First-principles data

With PET-OMat-S (machine-learned potential), we obtain for tetragonal Mg5 S1 Se4 (space group No. 139) ((001)-plane biaxial strain: +0.75%) an energy relative to the unstrained cell of 0.922 meV/atom and a mean in-plane stress, positive in tension of 0.955 GPa.

With r2SCAN-L, we obtain for tetragonal germanium(IV) oxide (uniaxial strain ε = +1% along [110]) an energy relative to the unstrained cell of 1.006 meV/atom and a uniaxial stress, positive in tension of 4.008 GPa.

With SevenNet-0 (machine-learned potential), we obtain for ZnMoN2 (space group P63/mmc) (-0.5% biaxial strain in the (0001) plane) an energy relative to the unstrained cell of 0.784 meV/atom and a mean in-plane stress, positive in tension of -2.669 GPa.

With PET-OMat-S+D3(BJ) (machine-learned potential), we obtain for tetragonal trilithium niobate (Li3NbO4) (space group No. 139) ((110)-plane biaxial strain: +0.75%) an energy relative to the unstrained cell of 0.755 meV/atom and a mean in-plane stress, positive in tension of 1.833 GPa.

With SevenNet-0 (machine-learned potential), we obtain for rhombohedral Al2 Ga1 In2 N5 (space group No. 160) (uniaxial strain ε = +2% along [1-100]) an energy relative to the unstrained cell of 3.272 meV/atom and a uniaxial stress, positive in tension of 4.084 GPa.

Calculations on YScInN3 (space group P3m1) (-3% biaxial strain in the (0001) plane) with r2SCAN yield an energy relative to the unstrained cell of 33.32 meV/atom and a mean in-plane stress, positive in tension of -14.14 GPa.

Calculations on CdZnS2 (space group R3m) (+3% shear strain between [0001] and [11-20]) with PBEsol yield an energy relative to the unstrained cell of 1.197 meV/atom and a shear stress of 0.586 GPa.

Calculations on rhombohedral Cd4 S1 Se3 (space group No. 160) (under biaxial strain of +2% in the (0001) plane, other dimensions fixed) with Stillinger-Weber (force field) yield an energy relative to the unstrained cell of 8.868 meV/atom and a mean in-plane stress, positive in tension of 2.543 GPa.

Calculations on Fr3CsPt2H4 (space group Amm2) (+3% biaxial strain in the (100) plane) with PBEsol yield an energy relative to the unstrained cell of 4.587 meV/atom and a mean in-plane stress, positive in tension of 0.869 GPa.

Calculations on hexagonal Br2 I1 Li1 (space group No. 194) (uniaxial strain ε = -1% along [1-100]) with PBEsol yield an energy relative to the unstrained cell of 0.171 meV/atom and a uniaxial stress, positive in tension of -0.181 GPa.

With PET-OMat-S (machine-learned potential), we obtain for InGaAl2N4 (space group R-3m) (-1% biaxial strain in the (0001) plane) an energy relative to the unstrained cell of 3.319 meV/atom and a mean in-plane stress, positive in tension of -5.452 GPa.

With PET-OMat-S (machine-learned potential), we obtain for chalcopyrite silver thioaluminate (space group No. 122) ((110)-plane biaxial strain: +1.2%) an energy relative to the unstrained cell of 1.878 meV/atom and a mean in-plane stress, positive in tension of 1.194 GPa.

Calculations on hexagonal Mg1 Rh5 (space group No. 189) (under biaxial strain of +2% in the (0001) plane, other dimensions fixed) with MACE-MPA-0 (machine-learned potential) yield an energy relative to the unstrained cell of 14.78 meV/atom and a mean in-plane stress, positive in tension of 7.668 GPa.

With rigid-ion Morse (force field), we obtain for ilmenite nickel titanium trioxide (space group No. 148) (uniaxial strain ε = -1.5% along [0001]) (remark: not the ground state) an energy relative to the unstrained cell of 1.885 meV/atom and a uniaxial stress, positive in tension of -3.880 GPa.

Calculations on trigonal K1 Lu1 Se2 (space group No. 164) ((10-10)-plane biaxial strain: +1%) with r2SCAN yield an energy relative to the unstrained cell of 1.509 meV/atom and a mean in-plane stress, positive in tension of 0.844 GPa.

With r2SCAN+rVV10, we obtain for orthorhombic Ca1 O8 Te1 Zr2 (space group No. 65) ((001)-plane biaxial strain: -1.5%) an energy relative to the unstrained cell of 5.973 meV/atom and a mean in-plane stress, positive in tension of -5.086 GPa.

Calculations on Pb2CdI6 (space group P-31m) (-2.25% biaxial strain in the (0001) plane) with r2SCAN+D3(BJ) yield an energy relative to the unstrained cell of 4.679 meV/atom and a mean in-plane stress, positive in tension of -0.832 GPa.

With r2SCAN, we obtain for rhombohedral Cd4 Hg1 Se1 Te4 (space group No. 160) (under biaxial strain of +1.5% in the (0001) plane, other dimensions fixed) an energy relative to the unstrained cell of 4.484 meV/atom and a mean in-plane stress, positive in tension of 1.364 GPa.

With PBEsol, we obtain for luzonite-type InGa3N4 (uniaxial strain ε = -1% along [110]) an energy relative to the unstrained cell of 1.033 meV/atom and a uniaxial stress, positive in tension of -2.384 GPa.

Calculations on tetragonal Ag4 Te4 Ti1 (space group No. 121) ((110)-plane biaxial strain: -3%) with PBEsol yield an energy relative to the unstrained cell of 12.97 meV/atom and a mean in-plane stress, positive in tension of -2.557 GPa.

Calculations on high-pressure clinoenstatite (magnesium metasilicate) (space group No. 15) ((001)-plane biaxial strain: -1.5%) with rigid-ion Morse (force field) yield an energy relative to the unstrained cell of 2.675 meV/atom and a mean in-plane stress, positive in tension of -2.723 GPa.

With r2SCAN, we obtain for tetragonal YNbO4 (space group I41/a) (+1.5% uniaxial strain along [001], other dimensions held) an energy relative to the unstrained cell of 1.827 meV/atom and a uniaxial stress, positive in tension of 3.112 GPa.

With MACE-MPA-0 (machine-learned potential), we obtain for Si2Ge3C (space group Imm2) (+1% biaxial strain in the (001) plane, other dimensions held) an energy relative to the unstrained cell of 2.022 meV/atom and a mean in-plane stress, positive in tension of 1.746 GPa.

Calculations on rhombohedral Ge1 S1 Se1 Sn1 (space group No. 160) ((0001)-plane biaxial strain: +3%) with PBEsol yield an energy relative to the unstrained cell of 10.96 meV/atom and a mean in-plane stress, positive in tension of 2.587 GPa.

Calculations on SnSi7 (space group I-42m) (-3% biaxial strain in the (001) plane, other dimensions held) with r2SCAN yield an energy relative to the unstrained cell of 26.84 meV/atom and a mean in-plane stress, positive in tension of -7.054 GPa.

With r2SCAN, we obtain for trigonal Al2 In1 N3 (space group No. 164) (uniaxial strain ε = +0.8% along [11-20]) an energy relative to the unstrained cell of 0.705 meV/atom and a uniaxial stress, positive in tension of 3.089 GPa.

With r2SCAN+SOC, we obtain for η-AuSn4 (space group No. 68) (uniaxial strain ε = +1.6% along [100]) (remark: doubtful) an energy relative to the unstrained cell of 1.209 meV/atom.

With PET-OMAD-S (machine-learned potential), we obtain for triclinic P3 Pb1 Sb1 Sn2 Zn1 (space group No. 1) ((100)-plane biaxial strain: -1%) an energy relative to the unstrained cell of 0.827 meV/atom and a mean in-plane stress, positive in tension of -0.428 GPa.

Calculations on rhombohedral As1 Br1 Sr2 (space group No. 166) (under biaxial strain of +3.6% in the (0001) plane, other dimensions fixed) with TPSS yield an energy relative to the unstrained cell of 18.99 meV/atom and a mean in-plane stress, positive in tension of 2.344 GPa.

Calculations on tetragonal Pb5 S2 Se3 (space group No. 139) ((001)-plane biaxial strain: -1.5%) with PBEsol yield an energy relative to the unstrained cell of 6.187 meV/atom and a mean in-plane stress, positive in tension of -2.506 GPa.

With SevenNet-0 (machine-learned potential), we obtain for hexagonal Co1 Mg2 Sn1 (space group No. 194) (+2% strain along the [11-20] axis, no transverse cell relaxation) an energy relative to the unstrained cell of 2.644 meV/atom and a uniaxial stress, positive in tension of 2.267 GPa.

With WC, we obtain for zinc-blende CdTe (space group F-43m) (-2% biaxial strain in the (111) plane) an energy relative to the unstrained cell of 6.713 meV/atom and a mean in-plane stress, positive in tension of -1.526 GPa.